Simulation summary

HfNb2N3 (P-6m2, #187) by PET-MAD-S 1.6 (machine-learned potential) => energy of formation -1.54 eV/atom
Zr2ZnAl3 (R-3m, #166) by LDA (remark: doubtful: it includes the strain energy of another functional's geometry) => energy of formation -0.55 eV/atom
Mg4Cd2Te3S3 (P1, #1) by r2SCAN+D3(BJ)-ATM => energy of formation -1.11 eV/atom
TiCuAg (I4mm, #107) by HSE06 => energy of formation 0.03 eV/atom
Cs4Cu4TeSe3 (Cm, #8) by PBEsol => energy of formation -0.65 eV/atom
YLuCu2Te4 (P2/m) by r2SCAN => energy of formation -1.03 eV/atom
V2B (I4/mcm, #140) by LAK (remark: doubtful: it includes the strain energy of another functional's geometry) => energy of formation -0.60 eV/atom
Ba2CdB2O6 (C2/m, #12) by PBEsol => energy of formation -2.52 eV/atom
PtInF6 (C2/m, #12) by HSE06 (remark: doubtful: it includes the strain energy of another functional's geometry) => energy of formation -1.77 eV/atom
Rh4NiAu (P4/mmm, #123) by GAM => energy of formation 0.11 eV/atom
ZrTa3Si2Ge2Te4 (Fmm2) by LDA => energy of formation -0.46 eV/atom
Sn6SiS4O4 (F-43m) by r2SCAN (remark: doubtful: it includes the strain energy of another functional's geometry) => energy of formation -0.98 eV/atom
LiFeSeS (I212121, #24) by r2SCAN+rVV10 (remark: not the ground state; doubtful: it includes the strain energy of another functional's geometry) => energy of formation -0.54 eV/atom
Cd2HgSeTe2 (P3m1) by WC (remark: doubtful: it includes the strain energy of another functional's geometry) => energy of formation -0.33 eV/atom
Sc4ZrO4 (I4/m, #87) by SevenNet-0 (machine-learned potential) => energy of formation -2.60 eV/atom
Ti2WRh (P4/mmm) by PBEsol => energy of formation -0.47 eV/atom